In2NiTi6 (space group P-62m, no. 189) by r2SCAN meta-GGA -> electrons per atom (filled shells, Ti 3d) 2.9, band centre from the Fermi level (filled shells, Ti 3d) -1.17 eV, electrons per atom (filled shells, Ni 3d) 8.7, band centre from the Fermi level (filled shells, Ni 3d) -2.86 eV, electrons per atom (filled shells, In 5s) 1.2, band centre from the Fermi level (filled shells, In 5s) -5.87 eV
CsTmSeO3Cl2 (space group P21/c, no. 14) by r2SCAN meta-GGA -> electrons per atom (filled shells, Cl 3p) 5.6, band centre from the valence band top (filled shells, Cl 3p) -0.61 eV, electrons per atom (filled shells, O 2p) 4.9, band centre from the valence band top (filled shells, O 2p) -2.39 eV
Na2TlGaSe4 (space group I-42m) by r2SCAN+rVV10 -> electrons per atom (filled shells, Tl 6s) 1.2, band centre from the valence band top (filled shells, Tl 6s) -6.10 eV, electrons per atom (filled shells, Tl 6p) 1.5, electrons per atom (filled shells, Ga 4s) 1.0, band centre from the valence band top (filled shells, Ga 4s) -6.64 eV, electrons per atom (filled shells, Ga 4p) 1.7
Cu2MnTe3 (space group P21/m) by r2SCAN+rVV10 -> electrons per atom (filled shells, Cu 3d) 9.7, band centre from the Fermi level (filled shells, Cu 3d) -3.01 eV, electrons per atom (filled shells, Mn 3d) 5.5, band centre from the Fermi level (filled shells, Mn 3d) -3.18 eV, electrons per atom (filled shells, Te 5s) 1.9, band centre from the Fermi level (filled shells, Te 5s) -11.35 eV
ThTl3Cl7 (space group Cm, no. 8) by r2SCAN+rVV10 -> electrons per atom (filled shells, Cl 3p) 5.4, band centre from the valence band top (filled shells, Cl 3p) -1.74 eV
Zr4TiRu5 (space group P4/mmm) by r2SCAN meta-GGA -> electrons per atom (filled shells, Zr 4d) 2.9, band centre from the Fermi level (filled shells, Zr 4d) -3.00 eV, electrons per atom (filled shells, Ti 3d) 2.7, band centre from the Fermi level (filled shells, Ti 3d) -2.63 eV, electrons per atom (filled shells, Ru 4d) 7.4, band centre from the Fermi level (filled shells, Ru 4d) -2.85 eV
AgCo2Ti2 (space group P4/mbm, no. 127) by r2SCAN meta-GGA -> electrons per atom (filled shells, Ti 3d) 3.0, band centre from the Fermi level (filled shells, Ti 3d) -1.97 eV, electrons per atom (filled shells, Co 3d) 7.9, band centre from the Fermi level (filled shells, Co 3d) -1.85 eV, electrons per atom (filled shells, Ag 4d) 9.7, band centre from the Fermi level (filled shells, Ag 4d) -5.26 eV
AlZn2CuS4 (space group I-42m, no. 121) by r2SCAN meta-GGA -> electrons per atom (filled shells, Cu 3d) 9.8, band centre from the valence band top (filled shells, Cu 3d) -1.18 eV, electrons per atom (filled shells, Zn 3d) 10, band centre from the valence band top (filled shells, Zn 3d) -6.99 eV, electrons per atom (filled shells, Al 3p) 1.6, electrons per atom (filled shells, S 3p) 5.0
C15H17N5S2 (space group P-1, no. 2) by r2SCAN+rVV10 -> electrons per atom (filled shells, C 2p) 2.7, band centre from the valence band top (filled shells, C 2p) -5.85 eV, electrons per atom (filled shells, H 1s) 0.6, band centre from the valence band top (filled shells, H 1s) -6.15 eV, electrons per atom (filled shells, N 2p) 3.2, band centre from the valence band top (filled shells, N 2p) -5.69 eV
FeHP2O7 (space group P21/c) by r2SCAN+U -> electrons per atom (filled shells, Fe 3d) 5.6, band centre from the valence band top (filled shells, Fe 3d) -5.72 eV, electrons per atom (filled shells, H 1s) 0.4, band centre from the valence band top (filled shells, H 1s) -7.68 eV, electrons per atom (filled shells, P 3p) 1.1, band centre from the valence band top (filled shells, P 3p) -5.47 eV
Pd4YGe (space group Pmma, no. 51) by r2SCAN meta-GGA -> electrons per atom (filled shells, Y 4d) 1.8, band centre from the Fermi level (filled shells, Y 4d) -2.65 eV, electrons per atom (filled shells, Pd 4d) 9.3, band centre from the Fermi level (filled shells, Pd 4d) -3.20 eV, electrons per atom (filled shells, Ge 4s) 1.4, band centre from the Fermi level (filled shells, Ge 4s) -9.33 eV
KHIBr (space group Pm) by r2SCAN+rVV10 -> electrons per atom (filled shells, Br 4p) 5.4, band centre from the valence band top (filled shells, Br 4p) -2.17 eV
Sc3Ag2CsTe6 (space group C2/m, no. 12) by r2SCAN+rVV10 -> electrons per atom (filled shells, Cs 5p) 6.0, band centre from the valence band top (filled shells, Cs 5p) -9.36 eV, electrons per atom (filled shells, Ag 4d) 9.9, band centre from the valence band top (filled shells, Ag 4d) -4.60 eV, electrons per atom (filled shells, Sc 3d) 1.7, band centre from the valence band top (filled shells, Sc 3d) -2.55 eV
AuNiMn4N2 (space group P-6m2, no. 187) by r2SCAN meta-GGA -> electrons per atom (filled shells, Mn 3d) 5.4, band centre from the Fermi level (filled shells, Mn 3d) -3.30 eV, electrons per atom (filled shells, Ni 3d) 8.9, band centre from the Fermi level (filled shells, Ni 3d) -1.77 eV, electrons per atom (filled shells, Au 5d) 9.7, band centre from the Fermi level (filled shells, Au 5d) -5.02 eV
PdIrTa (space group Cmcm, no. 63) by r2SCAN meta-GGA -> electrons per atom (filled shells, Ta 5d) 3.8, band centre from the Fermi level (filled shells, Ta 5d) -3.35 eV, electrons per atom (filled shells, Ir 5d) 7.9, band centre from the Fermi level (filled shells, Ir 5d) -3.53 eV, electrons per atom (filled shells, Pd 4d) 9.2, band centre from the Fermi level (filled shells, Pd 4d) -3.40 eV
C6H2ClLi2N9 (space group P1) by r2SCAN+rVV10 -> electrons per atom (filled shells, Cl 3p) 5.7, band centre from the valence band top (filled shells, Cl 3p) -2.26 eV
AgAsF6 (space group P-31c) by r2SCAN meta-GGA -> electrons per atom (filled shells, F 2p) 5.6, band centre from the valence band top (filled shells, F 2p) -4.31 eV
Pt4PdSr2Si3 (space group P-4m2, no. 115) by r2SCAN meta-GGA -> electrons per atom (filled shells, Pd 4d) 9.4, band centre from the Fermi level (filled shells, Pd 4d) -2.76 eV, electrons per atom (filled shells, Pt 5d) 9.1, band centre from the Fermi level (filled shells, Pt 5d) -3.87 eV, electrons per atom (filled shells, Si 3p) 3.0, band centre from the Fermi level (filled shells, Si 3p) -3.93 eV
In5Sn (space group C2/m) by r2SCAN meta-GGA -> electrons per atom (filled shells, In 5s) 1.3, band centre from the Fermi level (filled shells, In 5s) -4.82 eV, electrons per atom (filled shells, In 5p) 1.8, band centre from the Fermi level (filled shells, In 5p) -3.37 eV, electrons per atom (filled shells, Sn 5s) 1.5, band centre from the Fermi level (filled shells, Sn 5s) -6.68 eV
Sr3Mg2In4 (space group C2/m) by r2SCAN meta-GGA -> electrons per atom (filled shells, In 5s) 1.5, band centre from the Fermi level (filled shells, In 5s) -5.41 eV, electrons per atom (filled shells, In 5p) 3.0, band centre from the Fermi level (filled shells, In 5p) -1.53 eV
MoOF3 (space group Cm) by r2SCAN+U+rVV10 -> electrons per atom (filled shells, Mo 4d) 3.3, band centre from the valence band top (filled shells, Mo 4d) -5.27 eV, electrons per atom (filled shells, O 2p) 4.6, band centre from the valence band top (filled shells, O 2p) -4.56 eV, electrons per atom (filled shells, F 2p) 5.5, band centre from the valence band top (filled shells, F 2p) -4.53 eV
C16H13NO3 (space group P21, no. 4) by r2SCAN+rVV10 -> electrons per atom (filled shells, C 2p) 2.7, band centre from the valence band top (filled shells, C 2p) -5.22 eV, electrons per atom (filled shells, H 1s) 0.7, band centre from the valence band top (filled shells, H 1s) -5.92 eV, electrons per atom (filled shells, O 2p) 4.5, band centre from the valence band top (filled shells, O 2p) -4.10 eV
Nb4Cr2Ga3C3 (space group C2/c) by r2SCAN meta-GGA -> electrons per atom (filled shells, Nb 4d) 4.1, band centre from the Fermi level (filled shells, Nb 4d) -3.27 eV, electrons per atom (filled shells, Cr 3d) 5.0, band centre from the Fermi level (filled shells, Cr 3d) -2.40 eV, electrons per atom (filled shells, Ga 4s) 1.1, band centre from the Fermi level (filled shells, Ga 4s) -6.59 eV
CoFr2Se2 (space group Ibam, no. 72) by r2SCAN+rVV10 -> electrons per atom (filled shells, Co 3d) 7.5, band centre from the valence band top (filled shells, Co 3d) -2.18 eV, electrons per atom (filled shells, Se 4p) 5.2, band centre from the valence band top (filled shells, Se 4p) -1.99 eV
C8H8O14P2Sn4 (space group P21/c, no. 14) by r2SCAN+rVV10 -> electrons per atom (filled shells, Sn 5s) 1.7, band centre from the valence band top (filled shells, Sn 5s) -3.51 eV, electrons per atom (filled shells, Sn 5p) 1.1, band centre from the valence band top (filled shells, Sn 5p) -3.41 eV, electrons per atom (filled shells, H 1s) 0.7, band centre from the valence band top (filled shells, H 1s) -5.37 eV
NpBr3Cl (space group Pmma, no. 51) by r2SCAN+rVV10 -> electrons per atom (filled shells, Np 6d) 2.1, electrons per atom (filled shells, Np 5f) 3.9, band centre from the valence band top (filled shells, Np 5f) -0.71 eV, electrons per atom (filled shells, Br 4p) 5.2, band centre from the valence band top (filled shells, Br 4p) -1.89 eV, electrons per atom (filled shells, Cl 3p) 5.2
BiRu2Sc6 (space group Immm, no. 71) by r2SCAN meta-GGA -> electrons per atom (filled shells, Bi 6p) 3.9, band centre from the Fermi level (filled shells, Bi 6p) -3.46 eV
LaPdPtZn (space group R3m) by r2SCAN meta-GGA -> electrons per atom (filled shells, La 5d) 2.1, band centre from the Fermi level (filled shells, La 5d) -2.62 eV, electrons per atom (filled shells, La 4f) 0.2, band centre from the Fermi level (filled shells, La 4f) -2.26 eV, electrons per atom (filled shells, Pd 4d) 9.4, band centre from the Fermi level (filled shells, Pd 4d) -3.05 eV
Sr2YMoO6 (space group C2/m) by r2SCAN+U -> electrons per atom (filled shells, Y 4d) 1.3, band centre from the valence band top (filled shells, Y 4d) -3.89 eV, electrons per atom (filled shells, Mo 4d) 3.5, band centre from the valence band top (filled shells, Mo 4d) -4.85 eV, electrons per atom (filled shells, O 2p) 5.0, band centre from the valence band top (filled shells, O 2p) -3.35 eV
MoWFe2Ba4O12 (space group C2, no. 5) by r2SCAN+U -> electrons per atom (filled shells, Ba 5p) 5.9, band centre from the valence band top (filled shells, Ba 5p) -11.84 eV, electrons per atom (filled shells, Fe 3d) 6.1, band centre from the valence band top (filled shells, Fe 3d) -3.52 eV, electrons per atom (filled shells, W 5d) 3.0, band centre from the valence band top (filled shells, W 5d) -5.42 eV
Al3PdHf3Si2 (space group P-62m, no. 189) by r2SCAN meta-GGA -> electrons per atom (filled shells, Hf 5d) 3.2, band centre from the Fermi level (filled shells, Hf 5d) -2.69 eV, electrons per atom (filled shells, Pd 4d) 9.3, band centre from the Fermi level (filled shells, Pd 4d) -4.81 eV, electrons per atom (filled shells, Al 3p) 2.3, band centre from the Fermi level (filled shells, Al 3p) -4.21 eV
Ni2LaCaSb2 (space group P63/mmc, no. 194) by r2SCAN meta-GGA -> electrons per atom (filled shells, Sb 5s) 1.6, band centre from the Fermi level (filled shells, Sb 5s) -9.57 eV, electrons per atom (filled shells, Sb 5p) 4.1, band centre from the Fermi level (filled shells, Sb 5p) -2.82 eV